Simulation summary

monoclinic hafnium dioxide, substitutional Hg on the Hf site (HgHf), total magnetization (μB): 1 for q = -3, 0 for q = -4, metastable minimum for q = -4
functional: HISS
remark: one charge is never the lowest (negative U); such values missed their lab check
relaxation energy (charge -3, from the geometry of charge -4): 2.14 eV
relaxation energy (charge -4, from the geometry of charge -3): 1.63 eV

the gas-phase dissociation Rh(SiH3)(CO)⁻ → Rh(CO) + SiH3⁻
functional: ωB97M-V//ωB97X-D3(BJ)
remark: not checked against measurements; unsure, as CCSD(T) disagrees
dissociation energy at 0 K: 2.71 eV

N2H4(ads) on Ir(211)
functional: RPBE//rev-vdW-DF2
remark: the same calculation in rev-vdW-DF2 missed its lab check
adsorption energy (negative if bound): -1.23 eV
formation energy (against NH3(g) and H2(g)): 0.78 eV

clean 2×1-reconstructed Si(001) surface containing rebonded SB steps, reaction SiH2Cl2(g) → SiHCl2* + H* (dissociative adsorption) at two neighbouring rebonded atoms at a step's foot (bare Si and bare Si), lateral cell area of 4.73 nm²
functional: r²SCAN+rVV10
remark: the steps were kept buckled, though a level form with spins is lower in some methods
Si-Si distance at the transition state (a bond that the reaction forms): 3.04 Å
H-Si distance at the transition state (a bond that the reaction forms): 1.95 Å
Si-H distance at the transition state (a bond that the reaction breaks): 1.56 Å
lower bound on the transition state's imaginary frequency: 56 cm-1